{"compound": "Mg2Ge3O8", "space_group": "C2/m", "method": "r2SCAN", "shear modulus [GPa]": 65, "E [GPa]": 171}
{"compound": "CuSc3O6 (copper scandium oxide)", "space_group": "Cmmm", "method": "r2SCAN", "average volume per atom [Å³ per atom]": 11.4}
{"compound": "Ge3MoN3", "space_group": "P21/c", "method": "r2SCAN", "density ρ [g/cm3]": 6.30, "signed distance to the hull of all other phases (positive above) [meV/atom]": 76, "E_coh [eV per atom]": 4.70, "density of states at the Fermi level [per eV per atom]": 0.11}
{"compound": "AsS2", "space_group": "P21", "method": "G₀W₀@r²SCAN (with r²SCAN's spin-orbit coupling added)", "calculated G0W0+SOC direct band gap [eV]": 2.36, "calculated E_g,dir − E_g (G0W0+SOC) [eV]": 0.00}
{"compound": "DyZr3N2 (dysprosium zirconium nitride)", "space_group": "C2/m", "method": "r2SCAN", "formation enthalpy [eV per atom]": -1.31}
{"compound": "B6P", "space_group": "R-3m", "method": "r2SCAN", "density ρ [g/cm3]": 2.61, "signed distance to the hull of all other phases (positive above) [meV/atom]": -187, "E_coh [eV per atom]": 6.12, "lab value": "density = 2.6 g/cm³ (rhombohedral)"}
{"compound": "Fe-Rh-Al compound FeRhAl2", "space_group": "P4/mmm", "method": "r2SCAN", "largest site-resolved magnetic moment [μ_B]": 2.14, "J_s [T]": 0.00, "unsigned degree of spin polarisation at E_F [%]": 0.00, "E(lowest non-FM order) − E(FM) [meV per magnetic atom]": -25}
{"compound": "NiBeSi (nickel beryllium silicide)", "space_group": "Pnma", "method": "r2SCAN", "average volume per atom [Å³ per atom]": 10.2}
{"compound": "Fe2ScSbS5", "space_group": "C2/m", "method": "HSE06+D3", "formation enthalpy [eV per atom]": -1.10}
{"compound": "Y2GeTe4", "space_group": "P1", "method": "r²SCAN+rVV10", "magnetization M [μB per atom]": 0.00}
{"compound": "CaMgCoSnS4", "space_group": "Cmc2_1", "method": "r2SCAN", "largest site-resolved magnetic moment [μ_B]": 2.22, "J_s [T]": 0.00, "E(lowest non-FM order) − E(FM) [meV per magnetic atom]": -56}
{"compound": "Hf-V-Fe compound HfVFe", "space_group": "Imma", "method": "r²SCAN+rVV10", "remark": "the magnetic order is undecided", "magnetization M [μB per atom]": 0.17}
{"compound": "CsLiMgH4 (cesium lithium magnesium hydride)", "space_group": "R3m", "method": "r2SCAN", "magnetization M [μB per atom]": 0.00}
{"compound": "LaY2GaO6 (lanthanum yttrium gallium oxide)", "space_group": "P2_1", "method": "r2SCAN", "density ρ [g/cm3]": 6.16, "signed distance to the hull of all other phases (positive above) [meV/atom]": 102, "E_coh [eV per atom]": 6.53}
{"compound": "GeTaSe4", "space_group": "Pm", "method": "r²SCAN+rVV10", "average volume per atom [Å³ per atom]": 24.4}
{"compound": "Y-W-Fe-Co compound Y2W2Fe3Co12", "space_group": "R-3m", "method": "r²SCAN with spin-orbit coupling, self-consistent", "K (self-consistent r2SCAN+SOC) [MJ/m³]": 1.10, "self-consistent r2SCAN magnetic anisotropy energy per magnetic atom [meV]": 0.116}